Simulation summary

triclinic LaIrO5 (space group P-1) by HSE06 hybrid DFT → conduction-band effective mass along the lightest axis 0.60 m_0, me* (heaviest direction) 2.7 m_0, density of states effective mass for electrons 1.1 m_0, conduction band effective density of states Nc at 300 K 3e+19 per cm³, hole mass 3.7 m_0, minimum hole effective mass over all directions 1.8 m_0
monoclinic Gd3Bi2O8 (space group Cm) by HSE06 hybrid DFT → conduction-band effective mass along the lightest axis 0.61 m_0, me* (heaviest direction) 4.3 m_0, density of states effective mass for electrons 1.6 m_0, conduction band effective density of states Nc at 300 K 5.3e+19 per cm³, hole mass 1.5 m_0, minimum hole effective mass over all directions 0.61 m_0
tetragonal Ag2CdGeO4 (space group I-4) by HSE06 + spin-orbit coupling → conduction-band effective mass along the lightest axis 0.27 m_0, me* (heaviest direction) 0.31 m_0, density of states effective mass for electrons 0.28 m_0, conduction band effective density of states Nc at 300 K 3.7e+18 per cm³, hole mass 1.2 m_0, minimum hole effective mass over all directions 0.85 m_0
SrCuSb (space group P63/mmc) by HSE06 + spin-orbit coupling → conduction-band effective mass along the lightest axis 0.65 m_0, me* (heaviest direction) 1.1 m_0, density of states effective mass for electrons 2.6 m_0, conduction band effective density of states Nc at 300 K 1.1e+20 per cm³, hole mass 0.13 m_0, minimum hole effective mass over all directions 0.096 m_0
black P (space group Cmce) by HSE06 + spin-orbit coupling → conduction-band effective mass along the lightest axis 0.14 m_0, me* (heaviest direction) 1.2 m_0, density of states effective mass for electrons 0.29 m_0, conduction band effective density of states Nc at 300 K 3.9e+18 per cm³, hole mass 0.25 m_0, minimum hole effective mass over all directions 0.12 m_0; vs experiment: electron mass 0.291 m_e (black phosphorus, single crystal, cyclotron mass, field perpendicular to ac plane, 1.3-3.2 meV, cyclotron resonance), hole mass 0.222 m_e (black phosphorus, single crystal, cyclotron mass, field perpendicular to ac plane, 1.3-3.2 meV, cyclotron resonance)
lautite (CuAsS) (space group Pnma) by HSE06 + spin-orbit coupling → conduction-band effective mass along the lightest axis 0.14 m_0, me* (heaviest direction) 0.80 m_0, density of states effective mass for electrons 0.65 m_0, conduction band effective density of states Nc at 300 K 1.3e+19 per cm³, hole mass 0.42 m_0, minimum hole effective mass over all directions 0.23 m_0
monoclinic K2ScUTe4 (space group P2/m) by HSE06 hybrid DFT → conduction-band effective mass along the lightest axis 0.32 m_0, me* (heaviest direction) 1.3 m_0, density of states effective mass for electrons 1.1 m_0, conduction band effective density of states Nc at 300 K 2.7e+19 per cm³, hole mass 2.2 m_0, minimum hole effective mass over all directions 0.75 m_0
hexagonal Ce3AgSiS7 (space group P6_3) by HSE06 hybrid DFT → conduction-band effective mass along the lightest axis 0.64 m_0, me* (heaviest direction) 1.5 m_0, density of states effective mass for electrons 1.1 m_0, conduction band effective density of states Nc at 300 K 2.7e+19 per cm³, hole mass 2.1 m_0, minimum hole effective mass over all directions 1.6 m_0
rhombohedral Sb2Te2S (space group R-3m) by HSE06 + spin-orbit coupling → conduction-band effective mass along the lightest axis 0.056 m_0, me* (heaviest direction) 0.18 m_0, density of states effective mass for electrons 0.064 m_0, conduction band effective density of states Nc at 300 K 4.1e+17 per cm³, hole mass 0.10 m_0, minimum hole effective mass over all directions 0.092 m_0
CuPS (space group Pnma) by HSE06 + spin-orbit coupling → conduction-band effective mass along the lightest axis 0.16 m_0, me* (heaviest direction) 3.3 m_0, density of states effective mass for electrons 1.8 m_0, conduction band effective density of states Nc at 300 K 6e+19 per cm³, hole mass 0.40 m_0, minimum hole effective mass over all directions 0.20 m_0
In5SnSb3Te (space group P1) by HSE06 + spin-orbit coupling → conduction-band effective mass along the lightest axis 0.016 m_0, me* (heaviest direction) 0.020 m_0, density of states effective mass for electrons 0.014 m_0, conduction band effective density of states Nc at 300 K 3.9e+16 per cm³
rhombohedral Bi4Te3Se3 (space group R3m) by HSE06 + spin-orbit coupling → conduction-band effective mass along the lightest axis 0.21 m_0, me* (heaviest direction) 2.2 m_0, density of states effective mass for electrons 0.44 m_0, conduction band effective density of states Nc at 300 K 7.4e+18 per cm³, hole mass 0.40 m_0, minimum hole effective mass over all directions 0.30 m_0